Simulation summary

CsNbBr6 (#166)
functional: HSEsol
magnetic moment: 0.00 μB/atom

LiMgAs (P4/nmm)
functional: DFT-r2SCAN
magnetic moment: 0.00 μB/atom

LaSbO4 (C2/c)
functional: DFT-r2SCAN
magnetic moment: 0.00 μB/atom

Cs2AuSn2 (#82)
functional: DFT-PBE
magnetic moment: 0.00 μB/atom

BiHfSbO6 (#149)
functional: DFT-HSE06
magnetic moment: 0.00 μB/atom

BeB2C2 (#122)
functional: DFT-PBE
magnetic moment: 0.00 μB/atom

tetragonal NaBH4 (#137)
functional: DFT-PBE
magnetic moment: 0.00 μB/atom

Tl2BaTe4 (P4/nbm)
functional: DFT-r2SCAN
magnetic moment: 0.00 μB/atom

Sr2Ta2O7 (#36)
functional: DFT-PBEsol
magnetic moment: 0.00 μB/atom

cubic double perovskite Ba2YIrO6
functional: DFT-r2SCAN
magnetic moment: 0.20 μB/atom

SrCu2Ge2 (P4/nmm)
functional: DFT-r2SCAN
magnetic moment: 0.00 μB/atom

HgIBr (#31)
functional: r2SCAN+rVV10
magnetic moment: 0.00 μB/atom

MgBe2Se3 (#5)
functional: DFT-r2SCAN
magnetic moment: 0.00 μB/atom

AgIO3 (P212121)
functional: DFT-PBEsol
magnetic moment: 0.00 μB/atom

KBO2 (#122)
functional: DFT-HSE06
magnetic moment: 0.00 μB/atom

LiMg3S2Br3 (P3m1)
functional: r2SCAN+rVV10
magnetic moment: 0.00 μB/atom

AcAlCl6 (#146)
functional: r2SCAN+rVV10
magnetic moment: 0.00 μB/atom

CsBa2InPa2O9 (P-3m1)
functional: DFT-r2SCAN
magnetic moment: 0.00 μB/atom

KNaSmNbO5 (#129)
functional: DFT-HSE06
remark: 4f moments left out
magnetic moment: 0.00 μB/atom

Mn3GeB (Pm-3m)
functional: DFT-r2SCAN
magnetic moment: 2.12 μB/atom

Mg5Mn2O7 (#139)
functional: DFT-r2SCAN
magnetic moment: 0.00 μB/atom

CaMnO(AsO4) (#15)
functional: r2SCAN+U
magnetic moment: 0.00 μB/atom

CuCoO3 (#148)
functional: r2SCAN+rVV10
magnetic moment: 0.00 μB/atom

W2IrB2 (Cmmm)
functional: DFT-r2SCAN
magnetic moment: 0.00 μB/atom